Computed values

Calculations on orthorhombic TaW (Cmmm, No. 65) (-2.4% biaxial strain in the (100) plane) with CHGNet 0.3.0 (machine-learned potential) yield an average volume per atom of 16.9 Å3/atom.
Calculations on SrNbO3 (Pm-3m) (on the lattice of SrTiO3) with LDA yield a N(E) within ~0.2 eV of EF of 0.202 states/eV per atom.
With PBE, we obtain for orthorhombic TiIrSi (Pnma, No. 62) an average volume per atom of 14.7 Å3/atom.
With MACE-MPA-0+D3(BJ) (machine-learned potential), we obtain for MgZnAl4O8 (F-43m) (+2.4% biaxial strain in the (001) plane) an average volume per atom of 9.7 Å3/atom.